We ran harmonic transition-state theory on r2SCAN+rVV10//rev-vdW-DF2 on RuOF4* dissociation to RuF4* + O* on Al/Ru(0001) with 13.8 Al atoms/nm² (1.02 nm² cell) (remark: the same calculation in rev-vdW-DF2 missed its lab check on clean surfaces' barriers; no saddle, as the path falls straight to the products; may be too fast, as any rise to the separated fragments isn't counted; further bonds break past the saddle) and found that its log10 of the reactive sticking coefficient at 300 °C is 0.0.

We ran harmonic transition-state theory on r2SCAN+rVV10//rev-vdW-DF2 on the reaction IrCp(CO)2* → Ir(cyclo[CCHCHCHCH])(CO)2* + H* on Ir(111) precovered with 5.6 CO per nm² (1.61 nm² cell) (remark: the same calculation in rev-vdW-DF2 missed its lab check on clean surfaces' barriers; may be too fast, as any rise to the separated fragments isn't counted) and found that its log10(sr) at 300 °C, with sr the reactive sticking coefficient without blocking by the layer is 0.0.

When the reaction Mo((CH3)3CN)2(N(CH3)2)2* → Mo((CH3)3CN)(N(CH3)2)2* + (CH3)3CN* on Mo(321) precovered with 3.0 N(CH3)2 per nm² (1.67 nm² cell) is calculated with harmonic transition-state theory on optB88-vdW//rev-vdW-DF2 (remark: the same calculation in rev-vdW-DF2 missed its lab check on clean surfaces' barriers; the saddle has no imaginary mode on a rigid slab; any barrier to entering the layer is left out; may be too fast, as any rise to the separated fragments isn't counted), the log10(sr) at 300 °C, with sr the reactive sticking coefficient without blocking by the layer is -21.3.

When the reaction Rh(cod)(Cp)* → Rh(cod)* + (Cp)* on Rh(111) precovered with 7.6 CO per nm² (1.57 nm² cell, cod: 1,5-cyclooctadiene) is calculated with harmonic transition-state theory on r2SCAN+rVV10//rev-vdW-DF2 (remark: the same calculation in rev-vdW-DF2 missed its lab check on clean surfaces' barriers; the path may rise further; any barrier to entering the layer is left out; only an estimate, as no saddle converged; the slab's lower magnetic state isn't used; may be too fast, as any rise to the separated fragments isn't counted), the log10(sr) at 300 °C, with sr the reactive sticking coefficient without blocking by the layer is 0.0.